LiOH in P4/nmm
functional: MACE-MPA-0+D3(BJ) (machine-learned potential)
GH: 11.79 GPa
aggregate Young's modulus Y (VRH): 31.44 GPa
energy per atom referenced to the Cmcm structure: -53.10 meV atom⁻¹

lanthanum ferrite (LaFeO3) in No. 167, under an applied pressure of 8 GPa
functional: WC
total magnetic moment per atom: 0.53 μB/atom
measured: LaFeO3 (orthorhombic perovskite, Pnma) at ambient pressure: saturation moment per atom = 0.0088 μB (single crystal, in a saturating field, weak ferromagnetic moment of canted antiferromagnet, bulk)

TiCr3O6 in No. 146
functional: PBE
lattice constant a: 4.982 Å
unit-cell parameter c: 13.93 Å
mass per unit volume: 4.988 g cm⁻³
average nearest-neighbor distance: 1.973 Å

Sb2S3 in C2/m, -1.5% uniaxial strain along [100]
functional: revPBE+D3(BJ)
remark: doubtful: the k-points may have missed a band edge, or a crossing of bands
orientationally averaged effective hole mass (harmonic average): 0.405 m0

aluminum niobate (AlNbO4) in No. 115
functional: PBE
remark: doubtful
average electron effective mass: 0.72 m0

MoSe2, sheet
functional: PET-MAD-S 1.6 (machine-learned potential)
average in-plane Young's modulus Y2D: 97.80 N/m

Fe3PtPd in No. 99
functional: MACE-MPA-0 (machine-learned potential)
GH: 68.72 GPa
aggregate Young's modulus Y (VRH): 182.1 GPa
C11: 289.0 GPa
C12: 86.31 GPa
C13: 153.9 GPa
C33: 199.7 GPa

CuAu-ordered GaAlN2
functional: PBE
volume: 11.2 Å³/atom